Calculated properties

crystal & space group & system & theory & remark & result \\
\hline
OH on Rh(211) & - & - & rev-vdW-DF2 & this method missed its lab check & energy of formation from H$_{2}$O(g) and H$_{2}$(g) -0.58 eV \\
reduced-density amorphous InGaZnO$_{4}$ (ρ = 5.24 g cm⁻³) & - & O atom (bonded to 2 Ga and 1 Zn; 2.84 Å from the defect) at interstitial H (charge -1; as a hydroxyl; nearest metals Zn at 2.6 Å, In at 2.7 Å, In at 2.7 Å, Ga at 3.0 Å and Ga at 3.3 Å) & LAK on r2SCAN geometries & such values missed their lab check; a learned potential made the glass; metals trap two of the electrons, and in HSE06 such forms are almost never as stable as charge +1; includes a lasting rearrangement of the glass & electric quadrupole coupling constant C_Q of the O-17 nucleus 4.83 MHz \\
Mo(C$_{6}$H$_{6}$)$_{2}$ adsorbed on the Si-terminated (112) surface of tetragonal MoSi$_{2}$ precovered with Si at 15.7 nm⁻² & - & supercell area of 1.65 nm² & r2SCAN+rVV10//rev-vdW-DF2 & the same calculation in rev-vdW-DF2 missed its lab check on clean surfaces; the search may have missed a lower arrangement of the layer; the layer is metastable & binding energy to the surface (negative if bound) -1.21 eV; weakening of adsorption relative to the clean surface (positive if weaker) -0.07 eV \\
gas-phase reaction H2O + Si(OCH3)(OSiH3)3 → CH3OH + Si(OH)(OSiH3)3 & - & second reactant: a molecular model of a methoxy group; surface modeled: silica & ωB97M-V//ωB97X-D3(BJ) & - & quantum tunnelling correction factor at 100 °C from the Eckart model for the highest transition state 1.8; quantum tunnelling correction factor at 200 °C from the Eckart model for the highest transition state 1.4; quantum tunnelling correction factor at 300 °C from the Eckart model for the highest transition state 1.3; quantum tunnelling correction factor at 400 °C from the Eckart model for the highest transition state 1.2 \\
ScCl$_{3}$ + Al → ScCl$_{2}$ + AlCl (all species adsorbed on Al/Sc-terminated Al$_{3}$Sc(111)) & - & - & rev-vdW-DF2 & this method missed its lab check & barrier height from the separately adsorbed reactants 0.93 eV \\
Ir(111), with a quarter layer of O in fcc hollows (2×2) & - & surface Ir atom (bonded to 9 Ir, and to Br of the adsorbate; 1.2 Å below the adsorbate-free surface's top heavy atom; one of 2 alike) beside reacted Br2 (split into 2 × Br (on Ir)), coverage 0.98 per nm² & RPBE ΔSCF on r2SCAN+rVV10 geometries & other products may be lower & Ir 4f7/2 core-level binding energy relative to E$_{F}$ (calibrated against one experimental peak) 60.54 eV; binding energy offset of the iridium 4f7/2 photoemission peak from the substrate's own peak -0.27 eV \\
amorphous In-Zn-O with In:Zn = 5:1 & - & Zn atom (bonded to 5 O at 2.02 to 2.07 Å), non-defective cell, melt-quench realization 1 & r2SCAN with semicore states & such values missed their lab check; a learned potential made the glass & ⁶⁷Zn quadrupole coupling C_Q (eQV_zz/h) 18.0 MHz \\
clean W(110) & - & reaction [C4H10O3Si]H* + MoCl5 → [C4H10O3Si]MoCl4* + HCl at a full inhibitor layer of butyltrihydroxysilane (bound by Si(nBu)(OH)3 → SiC4H11O3* + ½ H2; 5.4 per nm²), less one molecule per cell,, surface cell area 1.48 nm² & optB88-vdW//r2SCAN+rVV10 & not checked against measurements; an unconfirmed saddle; the adsorbed precursor is ionized, so this holds only at about one per cell; the reference layer relaxed to a lower form & E$_{TS}$ − E$_{IS}$, with the adsorbed state as initial state (IS) 1.31 eV \\
the gas-phase dissociative ionization e⁻ + MoCl3Br → MoCl3⁺ + Br + 2 e⁻ & - & - & PBE0-D3(BJ)//ωB97X-D3(BJ) & not checked against measurements & thermodynamic threshold (T = 0 K) 11.82 eV \\
clean TiN(100) & - & reaction HCOOH → CHO2* + H* (by C-H scission, on the surface's metal atoms), 1.16 nm² slab cell, gas phase at 10 Pa & transition-state theory on r2SCAN+rVV10 & this method missed its lab check on sticking probabilities; with estimated vibrations & Arrhenius activation energy for reaction from the adsorbed state (250 °C) 1.05 eV; log10 A (s⁻¹), reaction from the adsorbed state, 250 °C 12.7; log k (base 10, k in s⁻¹) for the surface reaction from the adsorbed state at 250 °C 2.7; log10 k$_{r}$ (reverse reaction, k$_{r}$ in s⁻¹) at 250 °C 7.8; base-10 logarithm of the reactive sticking coefficient, 250 °C -3.4 \\
gaseous Ta(OOH)F4 & - & - & ωB97X-D3(BJ) & - & μ 2.35 D \\
otherwise H-passivated (110) surface of Si & - & band of the wag of NH2 bonded to Si (mixed with the motion of the slab's own bonds; one mode per cell) at the reacting site after the step NH3(g) → NH2* + H* (at two bonded surface atoms (bare Si and bare Si)), 1.3 nm² surface cell & DFT-PBEsol & not checked against measurements; the product may have lower forms & IR intensity per cell with the field normal to the surface 28 km/mol \\
amorphous HfO2 with 6.7 OH per nm² & - & tricarbonyl(trimethylenemethane)ruthenium adsorbed on a full inhibitor layer of bis(dimethylamino)dimethylsilane (bound by SiMe2(NMe2)2 + H* → SiC4H12N* + C2H7N; 1.7 per nm²), 1.19 nm² cell & rev-vdW-DF2//r2SCAN+rVV10 & not checked against measurements; one patch of a glass that a learned potential made & adsorption energy for molecular (undissociated) adsorption, negative if favorable -0.39 eV \\
reaction Ta(N(CH3)2)5* + H* → Ta(N(CH3)2)4* + HN(CH3)2* on Al-terminated Al3Ta(110) & - & - & rev-vdW-DF2 & this method missed its lab check; the saddle is only one stage's, and another may be higher; a lower minimum lies just before the saddle; DFT didn't follow the whole path & barrier height from the separately adsorbed reactants 0.78 eV \\
gaseous CHF2Br⁻ & - & doublet, in loosely held pieces, anion of: bromodifluoromethane & ωB97X-D3(BJ) & - & C partial atomic charge (Hirshfeld) 0.03 e; H partial atomic charge (Hirshfeld) 0.04 e; Hirshfeld (stockholder) charge of each F atom -0.12 e; Br partial atomic charge (Hirshfeld) -0.84 e; integrated spin density on the C atom (Hirshfeld partitioning) 0.71; integrated spin density on the H atom (Hirshfeld partitioning) 0.06 \\
the reaction 3 Rh(acac)3(g) + 4/3 Si3H8(g) → Rh3Si4(s) + 9 CH3CCH(g) + 63/8 CH2CO(g) + 9/4 CO2(g) + 16/3 H2(g) + 45/8 H2O(g) & - & acac: acetylacetonate & r2SCAN+rVV10//rev-vdW-DF2 & this method missed its lab check, putting depositions too far uphill & electronic energy change of the reaction, ΔE 24.74 eV; free energy of reaction, ΔG$_{r}$, at 200 °C and a partial pressure of 1 bar for each gas 2.95 eV; free energy of reaction, ΔG$_{r}$, at 300 °C and a partial pressure of 1 bar for each gas -1.10 eV; free energy of reaction, ΔG$_{r}$, at 400 °C and a partial pressure of 1 bar for each gas -5.12 eV \\
aniline/Pt(111) adsorption system with a clean substrate surface & - & adsorbed as the whole molecule, 0.94 per square nanometre & r2SCAN+rVV10 & - & deformation energy of the substrate 0.40 eV; energy cost of distorting the adsorbate from its free geometry to its adsorbed geometry 1.89 eV; ΔE$_{int}$ of the deformed adsorbate and slab -4.96 eV; nonlocal correlation contribution to the adsorption energy (dispersion) -0.82 eV \\
ruthenium (10$\bar{1}$0) surface, bare before adsorption, with 26.2 × 10¹⁴ O atoms/cm² adsorbed & - & 0.92 nm² supercell & r2SCAN+rVV10 & a rebuilt layer, which a real surface needn't reach; from a provisional projection; r2SCAN+rVV10's magnetism here may be an artefact & mean ICOHP before the modification step for the back bonds to ruthenium that remain intact, at a lifted surface ruthenium atom bonded to 5 of the added oxygen atoms -1.75 eV; average ICOHP per intact back bond to Ru on the modified surface (raised surface Ru coordinated by 5 added O) -0.03 eV \\
amorphous Si3N4 with 4.3 NH2 and 4.3 NH per nm² & - & H2 adsorbed on a full inhibitor layer of acetic acid (bound by AcOH + NH2* → C2H3O2* + NH3; 4.3 per nm²), 1.16 nm² cell, gas at 10 Pa & transition-state theory on optB88-vdW//r2SCAN+rVV10 & r2SCAN+rVV10 missed its lab check on layers' densities and losses; one patch of a glass that a learned potential made; the slab has a lower form & log10(θ) at adsorption-desorption equilibrium for the intact molecule, 250 °C, reactions ignored -7.1 \\
free-standing α-Al$_{2}$O$_{3}$(0001) slab (corundum, R$\bar{3}$c) with 12 cation layers & - & indexed with a = 4.8 Å, b = 4.8 Å, c = 13.0 Å, no adsorbates & r2SCAN+rVV10 & not checked against measurements & σ$_{surf}$ along the 4.75 Å cell vector (tension-positive convention) -4.39 N/m; in-plane surface stress normal to the 4.75 Å lattice vector (positive = tensile) -4.38 N/m; magnitude of the surface shear stress along the 4.75 Å cell edge 0.00 N/m \\
ferroelectric LiTaO3 & R3c & B on O's site & DD-RSH-CAM & an unsure finite-size correction & ε(5+/3+) − E$_{v}$ 4.80 eV; E$_{c}$ − ε(5+/3+) 1.82 eV \\
freestanding (110)-oriented rutile GeO$_{2}$ (P42/mnm) film 4 cation layers thick & - & 2×1 cell, with 2 × (O replaced by 2 F) on each face per 36 Å² cell & r2SCAN+rVV10 & not checked against measurements; the k-mesh can miss a band edge & average bulk-based EA of the two surfaces 7.21 eV \\
substitutional Cu at a top-layer Al site of the Al-terminated RuAl(100) surface & - & - & rev-vdW-DF2 & this method missed its lab check on pure metals & substitutional energy of Cu at the Al site (μ_Cu and μ_Al from the pure solids) 1.37 eV; energy of segregation from the corresponding site 5.8 Å deep to this site (negative if favorable) -0.94 eV \\
interstitial H in amorphous In-Ga oxide (In:Ga = 1:1) & - & 180-atom sample no. 6 & HISS & a learned potential made the glass; not checked against measurements & position of the (+1/-1) defect level below the bottom of the conduction band (energetically most favourable site for each charge, hydride centres only at -1) -0.67 eV; energy of the conduction band minimum relative to the (+1/-1) transition level, between each charge state's most favourable site -0.46 eV \\